When the gas-phase reaction CoCp(C2Me2)(CO) → CoCp(CO) + butyne (C2Me2: 2-butyne, butyne: 2-butyne) is calculated with a collision-limit estimate on PBE0-D3(BJ) (remark: not checked against measurements), the log10 of the upper-bound first-order rate constant (s⁻¹) in the high-pressure limit at 200 °C is 10.9 and the log10 of the upper-bound first-order rate constant (s⁻¹) in the high-pressure limit at 300 °C is 12.4.

We ran HSE06 on interstitial Ni in 4H-SiC (P63mc) (4H polytype, charge +2, spin 1, about C3v symmetry, nucleus: Si with 4 C at 1.79 to 1.98 Å and 1 Ni at 2.15 Å, 2.15 Å from the atom with the most spin, mean of 3 alike) and found that its Voronoi atomic spin population ρ is 0.013 electrons and its atomic p spin population ρ_p (PAW sphere) is 0.013 electrons.

We ran r2SCAN on r2SCAN+rVV10 geometries on a Mo atom (bonded to 2 O and 2 Cl, and to 2 Ir of the surface) of intact adsorbed MoO2Cl2 on uncovered (111) face of iridium (coverage = 0.98/nm2) (remark: partly dissociated, with a bond stretched by over 18%; at best metastable, as a reacted form is lower) and found that its ground-state q_Bader(Mo) is 2.10 e, its net Bader charge of the core-ionized molybdenum atom, core-hole charge included is 1.67 e and its extra electrons in the adsorbate's Bader volumes with the core hole relative to the ground state (overestimate of charge transfer) is 1.13.

We ran one-shot HSE06 on r2SCAN+rVV10 orbitals and geometries on a freestanding HfO₂ membrane with (011) faces and 8 cation layers, derived from the polar oIII polymorph (Pca2_1) (polarization along c, 1 OH⁻ adsorbed on the positive surface and 1 H⁺ on the negative surface per 37 Å² cell) (remark: not checked against measurements; sensitive to the arrangement of H; the k-mesh can miss a band edge) and found that its electron affinity from the bulk CBM at the positive polar surface is 1.98 eV and its χ (bulk CBM, P⁻ surface) is 0.66 eV.

We ran r2SCAN on GaN (wurtzite), La content 16.7% of cation sites ((0001) epitaxial film, biaxial strain of 0%, alloy modelled by one Ga₄₀La₈N₄₈ SQS, spatially uniform P reversal passing through hexagonal BN-like layers) (remark: the same calculation in r2SCAN+rVV10 missed its lab check; real films switch at far lower fields) and found that its intrinsic switching field from the maximum slope of the energy path, forward is 37.6 MV/cm and its intrinsic E_c from the steepest slope of the path (backward) is 38.5 MV/cm.

We ran rev-vdW-DF2 on the reaction H2O* + O* → 2 OH* on Si-terminated Mo5Si3(110) (remark: this method missed its lab check) and found that its activation energy E_a (reference: reactants adsorbed separately) is 0.42 eV.

When SiCl2I adsorbed on Si-terminated ZrSi2(021) (axes c < a < b) is calculated with rev-vdW-DF2, the shortest bond from adsorbate Si to surface Si is 2.31 Å, the smallest bond length between I of the adsorbate and Zr of the surface is 3.31 Å, the maximum Cl-Si bond length within the adsorbate is 2.08 Å and the Si–I bond length in the adsorbate is 2.55 Å.

When an O atom (bonded to 1 Ga and 2 Zn; 2.93 Å from the defect) at interstitial H (charge -1; as H on metal; nearest metals Zn at 1.6 Å, In at 2.0 Å, Zn at 2.5 Å, Zn at 2.5 Å and Ga at 3.0 Å) in glassy InGaZnO₄ is calculated with LAK on r2SCAN geometries (remark: such values missed their lab check; a learned potential made the glass; usually not the lowest form at this charge; the sign means little, as η is near 1), the ¹⁷O NMR quadrupolar coupling parameter C_Q is -3.25 MHz.

When gaseous BF(NH2) (name: amidofluoroboron) is calculated with binary-encounter-Bethe (BEB) theory on Hartree-Fock orbitals with an ωB97M-V threshold (remark: not checked against measurements), the total cross section for ionization by electron impact at 10 eV is 0.122 Å², the total cross section for ionization by electron impact at 12 eV is 0.303 Å², the total cross section for ionization by electron impact at 15 eV is 0.719 Å², the total cross section for ionization by electron impact at 20 eV is 1.43 Å², the total cross section for ionization by electron impact at 30 eV is 2.97 Å² and the total cross section for ionization by electron impact at 50 eV is 4.46 Å².

We ran RPBE//rev-vdW-DF2 on CH₂CC(ads) on Mo(321) (remark: the same calculation in rev-vdW-DF2 missed its lab check) and found that its formation energy w.r.t. CH₄(g) + H₂(g) is 3.10 eV.

When polar orthorhombic Hf₀.₅Zr₀.₅O₂ (space group 29) with a cation-site Ce fraction of 6.25% ((111) film, -1% biaxial strain, Hf₁₅Zr₁₅Ce₂O₆₄ SQS cell, homogeneous polarization switching via the tetragonal phase) is calculated with LDA (remark: the same calculation in r2SCAN+rVV10 missed its lab check; real films switch at far lower fields), the intrinsic switching field from the maximum slope of the energy path, forward is 10.6 MV/cm and the intrinsic E_c from the steepest slope of the path (backward) is 11.6 MV/cm.

When SiClCH₃/δ-Ni₂Si(100) (Ni-terminated, axes b < a < c) is calculated with rev-vdW-DF2 (remark: some starts fell apart, so it may be short-lived), the smallest bond length between Si of the adsorbate and Ni of the surface is 2.22 Å, the smallest bond length between Cl of the adsorbate and Ni of the surface is 2.31 Å, the C–H bond length in the adsorbate is 1.10 Å, the C–Si bond length in the adsorbate is 1.88 Å and the Si–Cl bond length in the adsorbate is 2.23 Å.

When the wet-chemical oxidation of the Si-Ge bond in native-oxide-capped SiGe (Si(OSiH₃)₃-GeH₃ cluster) by aqueous H₂O₂ (explicit solvation by 3 extra waters, 1 molar etchant, oxidation in more than one elementary step) is calculated with ωB97M-V/C-PCM//B3LYP-D4 (remark: this method missed its lab check), the Gibbs free energy of the reactant complex relative to the separated reactants at 25 °C is 39.3 kJ/mol, the ΔG of the adduct intermediate with respect to the separate reactants at 25 °C is 100.0 kJ/mol, the Gibbs energy of the second transition state relative to the separated reactants (Ge-O forms, Si-Ge breaks, O-O breaks and 2 H transfers, 25 °C) is 115.7 kJ/mol and the G(product complex) − G(separated reactants) at 25 °C is -440.8 kJ/mol.

When a shorted metal-ferroelectric-metal structure of Pca2_1 Hf₀.₅Zr₀.₅O₂(111) with Ru(0001) as top and bottom electrodes (6 cation layers, ordered alloy, hcp Ru strained to match the film, abrupt interfaces, single domain, polarization referenced to cubic fluorite) is calculated with RPBE on r2SCAN+rVV10 geometries (remark: not checked against measurements), the out-of-plane electric field E_film (negative if opposed to the polarization P) is 1.3 MV/cm.

When a C atom (in C4H13N2Si; bonded to 3 H and N; C-N 1.45 Å) of reacted SiH(NMe2)3 (split into C4H13N2Si (on Si) and C2H6N (on Si)) on bare (100)-oriented silicon surface with asymmetric dimers in a primitive (2×2) pattern (coverage = 0.85/nm2) is calculated with r2SCAN ΔSCF on r2SCAN+rVV10 geometries (remark: not checked against measurements; other products may be lower), the C 1s CLS (ref.: C bonded to 3 H and N in SiH(NMe2)3 gas) is -0.18 eV, the C 1s BE shift (initial-state only, vs. C bound to 3 H and N in (Me2N)3SiH gas) is 1.38 eV and the final-state (screening) part of the C 1s shift (relative to C bonded to 3 H and N in gaseous SiH(NMe2)3) is -1.56 eV.

We ran LAK on r2SCAN geometries on a Ga atom (bonded to 4 O; 3.34 Å from the defect) at an O vacancy (charge +2; the missing O was bonded to 2 Ga and 2 Zn; nearest metals Ga at 2.2 Å, Ga at 2.4 Å, Zn at 2.5 Å, Zn at 2.7 Å and Ga at 3.0 Å) in gallium zinc oxide (amorphous, 5 Ga per 1 Zn) (remark: such values missed their lab check; a learned potential made the glass; includes a lasting rearrangement of the glass) and found that its NQCC C_Q for Ga-71 is 15.3 MHz.

When the reaction HfCl4 → HfCl3* + Cl* at a full inhibitor layer of benzenethiol (bound by PhSH → C6H5* + S* + ½ H2; 1.9 per nm²) on clean (0001) facet of Ru (surface cell area 1.57 nm², p = 10 Pa) is calculated with transition-state theory on rev-vdW-DF2//r2SCAN+rVV10 (remark: not checked against measurements; a higher saddle may lie on the way; from a constrained structure, not a true saddle; the inhibitors move aside, over an unknown barrier; with estimated vibrations), the Arrhenius activation energy at 250 °C, relative to the adsorbed state is 0.55 eV, the log k (base 10, k in s⁻¹) for the surface reaction from the adsorbed state at 250 °C is 7.8, the log10 of the back-reaction rate constant in s⁻¹ at 250 °C is 7.2 and the lg(r_f / s⁻¹) per site, reverse reaction excluded, T = 250 °C is -2.1.

We ran PBE0-D3(BJ) on r2SCAN+rVV10 geometries on one H2O molecule in fluorine-doped silicate glass (SiOF) with 7 at% F (Si₃₆F₈O₆₈ supercell) (bottleneck in one glass cell, ring composition 8 Si + 8 O, center-to-nearest-atom distance 1.72 Å in the unperturbed host, shortest contact r(H···F) = 1.91 Å) (remark: not checked against measurements; the glass is a bond-switching model) and found that its overall permeation barrier along the optimal minimum-energy path (MEP) through the glass, referenced to the isolated gas species is 0.26 eV and its diffusion activation energy E_D (maximum along the most favourable pathway through the glass, measured from the most stable site) is 0.70 eV.

We ran ωB97M-V//ωB97X-D3(BJ) on an intermediate in the gas-phase ligand metathesis BF₃ + AlCl₃ → BClF₂ + AlCl₂F (singlet state, old and new bonds both present) (remark: not checked against measurements) and found that its H(298 K) − ΣH(free reactants, 298 K) is -39.2 kJ/mol.

When the reaction O-Mo(NtBu)2(NMe2)* + H2S → O-Mo(NtBu)2(SH)* + HNMe2 (co-reactant's ligand exchange; following O-H* + Mo(NtBu)2(NMe2)2 → O-Mo(NtBu)2(NMe2)* + HNMe2; the grafted Mo is bonded to one O of the surface) on α-cristobalite SiO₂(101) with single silanols (one OH per surface Si) at 4.9 per nm² (1.63 nm² surface cell) is calculated with r2SCAN+rVV10 (remark: not checked against measurements), the E_ads of the unreacted molecule (negative = bound) is -0.46 eV, the energy of reaction between isolated reactants and isolated products is 0.04 eV, the overall reaction energy at the best site found, separated reactants to separated products is -0.23 eV, the product-complex energy relative to the separated reactants (products adsorbed, not yet desorbed) is -0.46 eV and the energy required to desorb the gaseous product is 0.50 eV.

When an N vacancy near the interface of Si3N4 on the polar faces of GaN (1.5 Å into the amorphous Si3N4 from interface 1, the Ga face, (0001), of GaN against Si3N4, total charge +1, reaction: the N vacancy + H2 → 2 H on its cations) is calculated with r2SCAN + transition-state theory with a kT/h prefactor (remark: one path at one site in one model; the bonds that change differ from those named; not checked against measurements), the log10(k_f/s⁻¹) with zero-point energy correction at 125 °C is 7.7, the log10(k_f/s⁻¹) with zero-point energy correction at 400 °C is 10.1, the log10(k_reverse [s⁻¹]) at 125 °C, incl. ZPE is 1.6 and the log10(k_reverse [s⁻¹]) at 400 °C, incl. ZPE is 6.4.

When SnO2 (P42/mnm) with Nb on 6.25% of the Sn sites (1.7×10²¹ cm⁻³) (periodic array of neutral dopants, at the undoped r2SCAN lattice, no spin-orbit coupling) is calculated with r2SCAN (remark: the same calculation in HSE06 missed its lab check; dopant states pin the Fermi level, so the carrier count is an estimate), the rigid-band optical mass m*_opt along c of the undoped crystal at matched electron density is 0.273 m₀ and the m*_opt ⊥ c (undoped host, rigid bands, same n) is 0.331 m₀.

We ran RPBE on rescaled r2SCAN geometries on a freestanding (100) thin film (t = 1.11 nm) of tungsten (W) (Im3̄m, #229) (7-layer slab) (remark: the relaxation wasn't fully converged; functionals differ widely on its moments) and found that its largest local magnetic moment on any atom is 0.00 Bohr magnetons.

When an O atom (bonded to 1 In, 1 Ga and 1 Zn at 1.89 to 2.12 Å) (the higher in coupling of 2 such) in amorphous oxide with a metal composition of In:Ga:Zn = 2:2:1 (quenched structure 6, no defects) is calculated with LAK on r2SCAN geometries (remark: such values missed their lab check; a learned potential made the glass), the ¹⁷O NMR quadrupolar coupling parameter C_Q is 5.67 MHz.